{"formula": "α-cristobalite SiO2(101) with 4.9 OCH3 per nm²", "case": "reaction MoOCl4 → MoOCl4* (with its Mo=O added across a bond of the surface's Si, which opens), 1.63 nm² cell", "xc": "r²SCAN+rVV10", "Mo-O distance at the transition state (a bond that the reaction forms) [Å]": 2.04, "O-Si distance at the transition state (a bond that the reaction forms) [Å]": 1.79, "O-Si distance at the transition state (a bond that the reaction breaks) [Å]": 2.37, "lower bound on the transition state's imaginary frequency [cm-1]": 190}
{"formula": "bare copper(111)", "case": "reaction Si2Cl6 → Si(SiCl3)Cl2* + Cl* at a full inhibitor layer of aniline (bound by aniline → C6H6N* + ½ H2; 5.4 per nm²), in-plane cell area 1.48 nm²", "xc": "rev-vdW-DF2//r²SCAN+rVV10", "remark": "not checked against measurements; a surface atom is drawn up, over an unknown barrier; from a constrained structure, not a true saddle; its electronic state is in doubt", "transition-state energy (relative to the separated reactants) [eV]": 2.60, "activation barrier (from the adsorbed state) [eV]": 2.93, "shift of the transition-state energy by the inhibitor (inhibited less uninhibited surface, each at its best site) [eV]": 2.34}
{"formula": "amorphous HfO₂ surface with an OH density of 6.7 nm⁻²", "case": "reaction C8H17S* + H2O → OctSH + OH* at a full inhibitor layer of 1-octanethiol (bound by OctSH + OH* → C8H17S* + H2O; 4.2 per nm²), in-plane cell area 1.19 nm²", "xc": "r²SCAN+rVV10", "remark": "one patch of a glass that a learned potential made", "H-S distance at the transition state (a bond that the reaction forms) [Å]": 1.52, "O-Hf distance at the transition state (a bond that the reaction forms) [Å]": 3.12, "O-H distance at the transition state (a bond that the reaction breaks) [Å]": 1.47, "S-Hf distance at the transition state (a bond that the reaction breaks) [Å]": 2.65, "lower bound on the transition state's imaginary frequency [cm-1]": 574, "zero-point correction to the transition-state energy (relative to the separated reactants) [eV]": -0.04}
{"formula": "bare ruthenium(0001)", "case": "reaction HfCp2Me2 → C12H15Hf* + H* (by C-H scission; HfCp2Me2 = bis(cyclopentadienyl)dimethylhafnium) at a full inhibitor layer of trimethoxy(propyl)silane (bound by Si(nPr)(OMe)3 → SiC6H15O3* + ½ H2; 1.9 per nm²), 1.57 nm² surface unit cell, gas-phase pressure of 10 Pa", "xc": "transition-state theory on optB88-vdW//r²SCAN+rVV10", "remark": "not checked against measurements; an unconfirmed saddle; the inhibitors move aside, over an unknown barrier; with estimated vibrations", "Arrhenius activation energy of the reaction from the adsorbed state (250 °C) [eV]": 1.31, "log10 of the rate constant of the reaction from the adsorbed state in s⁻¹ (250 °C)": -2.0, "log10 of the reverse rate constant in s⁻¹ (250 °C)": 4.6, "log10 of the reaction probability per collision (250 °C)": -12.8}
{"formula": "β-Si3N4(0001) with 6.0 OH and 6.0 NH per nm², carrying the product of O-H* + Mo(MeCp)(CO)2(NO) → O-Mo(CO)2(NO)* + MeCpH", "case": "reaction Mo(CO)2(NO)* + H2 → Mo(CO)(NO)(H2)* + CO, in-plane cell area 1.50 nm²", "xc": "ωB97M-V//r²SCAN+rVV10", "remark": "not checked against measurements; the precursor's own reaction is doubtful; the slab has a lower form", "reaction energy (from the separated reactants to the adsorbed products) [eV]": 0.67, "reaction energy (from the separated reactants to the separated products) [eV]": 0.87, "desorption energy of the gaseous product [eV]": 0.19}
{"formula": "2×1-reconstructed Ge(100) with both atoms of each dimer terminated by one H apiece", "case": "reaction Ge-H* + MoCl5 → Ge-Cl* + MoHCl4, in-plane cell area 1.28 nm²", "xc": "HSE06-D3(BJ)//r²SCAN+rVV10 with a ωB97M-V cluster correction", "remark": "r2SCAN+rVV10 missed its lab check on barriers; a lower path may exist", "transition-state energy (relative to the separated reactants) [eV]": -0.43}
{"formula": "amorphous MoO₃ with an OH density of 4.1 nm⁻², as a model of native Mo oxide", "case": "reaction O-[C6H11]* + Hf(NMe2)4 → O-Hf(NMe2)3* + [C6H11]NMe2 (Hf(NMe2)4 = tetrakis(dimethylamido)hafnium) at a full inhibitor layer of 3-hexyne (bound by hexyne + H* → C6H11*; 2.7 per nm²), less one molecule per cell,, 1.46 nm² surface unit cell, gas-phase pressure of 10 Pa", "xc": "transition-state theory on optB88-vdW//r²SCAN+rVV10", "remark": "not checked against measurements; from a constrained structure, not a true saddle; its electronic state is in doubt; one patch of a glass that a learned potential made; with estimated vibrations", "log10 of the net rate per site in s⁻¹, ignoring competing reactions (150 °C)": -6.0, "log10 of the net rate per site in s⁻¹, ignoring competing reactions (250 °C)": -5.0, "log10 of the net rate per site in s⁻¹, ignoring competing reactions (350 °C)": -4.8}
{"formula": "bare tungsten(110)", "case": "reaction HfI4 → HfI3* + I* at a full inhibitor layer of (dimethylamino)trimethylsilane (bound by SiMe3(NMe2) → SiC5H14N* + ½ H2; 2.0 per nm²), 1.48 nm² surface unit cell, gas-phase pressure of 10 Pa", "xc": "transition-state theory on rev-vdW-DF2//r²SCAN+rVV10", "remark": "not checked against measurements; from a constrained structure, not a true saddle; the inhibitors move aside, over an unknown barrier; the rate leaves out the wait in a deeper state, so may be far too fast; the top may be a constrained point on the way into the layer; with estimated vibrations", "log10 of the rate constant of the reaction from the adsorbed state in s⁻¹ (250 °C)": 10.9}
{"formula": "bare TiN(100)", "case": "reaction [C6H6N]* + MoOCl4 → Cl* + [C6H6N]MoOCl3 at a full inhibitor layer of aniline (bound by aniline → C6H6N* + ½ H2; 4.5 per nm²), 1.78 nm² cell", "xc": "optB88-vdW//r²SCAN+rVV10", "remark": "not checked against measurements; other bonds change too; the top may be a constrained point on the way into the layer", "transition-state energy (relative to the separated reactants) [eV]": -0.33}
{"formula": "bare molybdenum(110)", "case": "Mo(CO)6 adsorbed on a full inhibitor layer of N,N-dimethylaniline (bound by PhNMe2 → C8H10N* + ½ H2; 2.0 per nm²), less one molecule per cell,, in-plane cell area 1.54 nm²", "xc": "transition-state theory on rev-vdW-DF2//r²SCAN+rVV10", "remark": "not checked against measurements; the adsorbed molecule has taken so much charge that it has all but reacted; with estimated vibrations", "Arrhenius activation energy of molecular desorption (250 °C) [eV]": 5.11, "log10 of the rate constant of molecular desorption in s⁻¹ (150 °C)": -40.3, "log10 of the rate constant of molecular desorption in s⁻¹ (250 °C)": -28.7, "log10 of the rate constant of molecular desorption in s⁻¹ (350 °C)": -20.8}
{"formula": "Si(100)-(2×1), with one H on each dimer atom, carrying the product of Si-H* + Ru(C6H6)(chd) → Si-Ru(C6H6)(chd·H)*", "case": "reaction Ru(C6H6)(chd·H)* + H2 → Ru(chd·H)(H2)* + C6H6 (with the co-reactant's H-H bond parted), 1.18 nm² surface unit cell, gas-phase pressure of 10 Pa", "xc": "transition-state theory on ωB97M-V//r²SCAN+rVV10", "remark": "not checked against measurements; a higher saddle may lie on the way; a lower path may exist; with estimated vibrations", "log10 of the net rate per site in s⁻¹, ignoring competing reactions (150 °C)": -9.3, "log10 of the net rate per site in s⁻¹, ignoring competing reactions (250 °C)": -6.8, "log10 of the net rate per site in s⁻¹, ignoring competing reactions (350 °C)": -5.0, "log10 of the net rate per site in s⁻¹, ignoring competing reactions (450 °C)": -3.7}
{"formula": "amorphous Al2O3 with 7.2 OH per nm²", "case": "tris(acetylacetonato)ruthenium adsorbed, 2.22 nm² cell, gas at 10 Pa", "xc": "transition-state theory on optB88-vdW//r²SCAN+rVV10", "remark": "not checked against measurements; a lower, reacted state exists; one patch of a glass that a learned potential made; the slab has a lower form", "log10 of the equilibrium fractional coverage by the intact molecule, ignoring reactions (250 °C)": -1.0}
{"formula": "bare Pt(111)", "case": "reaction C5H4N* + H2 → pyridine + H* at a full inhibitor layer of pyridine (bound by pyridine → C5H4N* + ½ H2; 4.2 per nm²), 1.67 nm² cell", "xc": "optB88-vdW//r²SCAN+rVV10", "remark": "r2SCAN+rVV10 missed its lab check on layers' densities and losses", "desorption energy of the gaseous product [eV]": 1.04}
{"formula": "a-TiO₂/O-Ru(C₆H₆)(chd·H)* with 4.1 OH nm⁻², formed via O-H* + Ru(C₆H₆)(chd) → O-Ru(C₆H₆)(chd·H)*", "case": "reaction Ru(C6H6)(chd·H)* + H2 → RuH(C6H6)* + chd·H2, in-plane cell area 1.46 nm²", "xc": "rev-vdW-DF2//r²SCAN+rVV10", "remark": "not checked against measurements; a lower path may exist; one patch of a glass that a learned potential made", "activation barrier (from the adsorbed state) [eV]": 1.11, "transition-state energy (relative to the separated reactants) [eV]": 1.02}
{"formula": "hydroxylated hexagonal La2O3(0001), with 10.0 OH per nm²", "case": "MoO2Cl2 adsorbed on a full inhibitor layer of aniline (bound by aniline + OH* → C6H6N* + H2O; 3.3 per nm²), less one molecule per cell,, 1.20 nm² cell", "xc": "optB88-vdW//r²SCAN+rVV10", "remark": "not checked against measurements; includes a rearrangement of the surface; the slab has a lower form; the surface has many forms, and lower ones may exist", "molecular adsorption energy (negative if bound) [eV]": -1.64}
{"formula": "bare WC(0001) with W termination", "case": "reaction Ru(EtCp)2 → C14H17Ru* + H* (by C-H scission; Ru(EtCp)2 = bis(ethylcyclopentadienyl)ruthenium) at a full inhibitor layer of (dimethylamino)trimethylsilane (bound by SiMe3(NMe2) → SiC4H12N* + CH3*; 1.1 per nm²), 0.88 nm² surface unit cell, gas-phase pressure of 10 Pa", "xc": "transition-state theory on rev-vdW-DF2//r²SCAN+rVV10", "remark": "not checked against measurements; an unconfirmed saddle; with estimated vibrations", "log10 of the reverse rate constant in s⁻¹ (250 °C)": 3.9, "log10 of the reaction probability per collision (250 °C)": -1.7}